First-principles data

surface Cl-transfer reaction between Al(CH$_{3}$CH(CH$_{2}$)CH$_{3}$)2* and CuCl* yielding Al(CH$_{3}$CH(CH$_{2}$)CH$_{3}$)2Cl* and Cu* on Al/Cu-terminated η2-CuAl(001) (b < c < a) | harmonic transition-state theory on rev-vdW-DF2 (remark: this method missed its lab check on barriers) | log10 of the site-normalized forward rate constant in s⁻¹ at unit coverages, 200 °C 9.3 | log10 of the site-normalized forward rate constant in s⁻¹ at unit coverages, 300 °C 10.0 | log10 of the site-normalized forward rate constant in s⁻¹ at unit coverages, 400 °C 10.4 | log10 of the reverse rate constant in s⁻¹ at 300 °C, per site at unit coverages 10.1
one F atom replacing one O atom in amorphous In-Zn oxide (In:Zn atomic ratio 1:2), O site, originally CN = 4 with r(O–In) = 2.11, 2.13, 2.26, 2.32 Å | DD-PBE0 (remark: a learned potential made the glass; not checked against measurements; one site in one model; may include the glass's own relaxation; includes a lasting rearrangement of the glass) | Fermi level, counted upwards from the conduction band minimum, at which the ion takes two electrons and parts into a neutral O vacancy and a distant ion (charge +1) 0.17 eV